DFT results

PBEsol predicts that a Co4Li3Si8(2 1 1) slab [Pm-3m] (non-spin-polarized) has a surface energy of 1.29 J/m².
r2SCAN+rVV10 predicts that Bi2SbTe [R-3m] has a shear modulus of 11 GPa and a Young's modulus of 32 GPa.
r²SCAN gives an In2LiPb(1 1 1) slab [P4/mmm] a work function of 3.86 eV.
r²SCAN predicts that O2P [R3m] has a formation energy of -1.90 eV per atom.
r2SCAN+rVV10 gives As4Nb2O20WZr [P4] a shear modulus of 57 GPa and a Young's modulus of 135 GPa.
r²SCAN gives Ca6FeN5 [R3c] a shear modulus of 19 GPa and a Young's modulus of 51 GPa.
r²SCAN gives AgBa3Bi4O12 [I4/mmm] a bulk modulus of 120 GPa.
r2SCAN+rVV10 predicts that (B2P3H12)(BF4) [P1] has a density of 1.48 g/cm³, an energy above competing phases of -15 meV/atom and a cohesive energy of 3.62 eV/atom.
r²SCAN gives the (310) surface of CaAuSn [F-43m] a surface energy of 0.85 J/m².
r2SCAN+rVV10 predicts that SrSb2Te4 [R-3m] has a bulk modulus of 32 GPa.
r²SCAN gives GdNbO4 [C2/c] a share of the positive part of the expansion at 300 K that modes with a negative Grüneisen parameter cancel, by r2SCAN of 0.00 % and a mean linear thermal expansion at 300 K in the full quasi-harmonic approximation by r2SCAN of 11.5 10⁻⁶/K.
r²SCAN gives AlCrGe [Fdd2] a largest atomic moment of 2.72 μB, a magnetisation of 0.00 T, a size of the spin polarisation at Fermi level of 0.00 % and a lead of parallel spins over the best other order of -65 meV per magnetic atom. Measurements on AlCrGe (TiSi2 type, Fddd) find a saturation moment per atom of 0.137 μB (5 K, spontaneous moment).
r²SCAN predicts that Ca4N3Sc [R-3m] has a shear modulus of 19 GPa and a Young's modulus of 51 GPa.
r²SCAN predicts that CuHfPS [P3m1] has a net magnetic moment of 0.00 μB per atom.
r2SCAN+D4 gives Ga2PtTe7V2 [P3m1] a volume of 27.0 Å³ per atom.
HSEsol gives wurtzite FLi [P6_3mc] a computed band gap of 9.97 eV. When FLi (rock salt, Fm-3m) is measured, the band gap is 13.7 eV (mostly low-temperature values).
r²SCAN gives BaGa2Ge15In6Sr3 [R3] a volume of 25.8 Å³ per atom.
PBEsol gives HfLi2MgN8Y2Zr3 [P3m1] a phonon-limited resistivity at 300 K along the best direction of 20.39 μΩ cm, a ratio of the highest to the lowest resistivity by direction of 277.54, a phonon-limited resistivity at 77 K by Ziman's formula of 1.76 μΩ cm, a rise of the phonon-limited resistivity with temperature at 300 K of 0.473 % per K, a Drude lifetime of the electrons at 300 K of 12.2 fs and a plasma energy in PBEsol of 3.63 eV.
HSE06 with spin-orbit coupling where it matters, averaged at 300 K, over all directions predicts that F3HTl2 [Immm] has a mean hole mass in HSE06 of 1.58 mₑ.
HSE06 predicts that In2Se3 [P6_3mc] has a computed band gap of 0.66 eV. In experiments on In2Se3 (phase not stated), the band gap is 1.3 eV (indirect, bulk).
HSE06 predicts that CuGaHgTe4Zn [I-4] has a computed band gap of 0.97 eV.
r²SCAN predicts that GeNTi2 [P6_3/mmc] (spin-orbit: if heavy) has a phonon-limited resistivity at 300 K along the best direction of 15.18 μΩ cm, a ratio of the highest to the lowest resistivity by direction of 2.72, a phonon-limited resistivity at 77 K by Ziman's formula in r2SCAN, with any correction for spin-orbit coupling of 1.99 μΩ cm, a rise of the phonon-limited resistivity with temperature at 300 K in r2SCAN, with any correction for spin-orbit coupling of 0.417 % per K, a Drude lifetime of the electrons at 300 K in r2SCAN, with any correction for spin-orbit coupling of 9.4 fs and a plasma energy in r2SCAN, with any correction for spin-orbit coupling of 5.20 eV.
r²SCAN gives MnSb3Sn2Te2 [R-3m] a ratio of the second-greatest to the greatest of the three principal plasma energies of 1, a share of sunlight that a flat surface absorbs of 27 %, a transmittance of daylight through a film 10 nm thick of 10 %, a plasmonic quality −ε1/ε2 at 633 nm of 0.55, a reflectance at 633 nm of 75 % and a contrast of the reflectance between polarisations at 633 nm of 5 points.
PBEsol gives Hf4CdGaC2 [P-6m2] a bulk modulus of 138 GPa.
r2SCAN+rVV10 gives Ca4(O2)F6 [C2/m] a computed band gap of 4.30 eV.
HSE06 gives Sc4C3 [I-43d] a formation energy of -0.59 eV per atom.
optB86b-vdW gives CdI2-type GeS2 a computed least direct gap of 1.14 eV.
r²SCAN gives Sc3S2Cl2 [R-3m] a volume of 20.4 Å³ per atom.
r²SCAN gives Nb17O16Tc8V6 [P4/mmm] a formation energy of -1.63 eV per atom.
PBEsol predicts that As6Ru7Th4 [Im-3m] has a bulk modulus of 179 GPa.
r²SCAN gives Ge2Pt2Sr [P2_1/c] a shear modulus of 40 GPa and a Young's modulus of 107 GPa.
r²SCAN predicts that MgSc2O4 [Imma] has a formation energy of -3.39 eV per atom.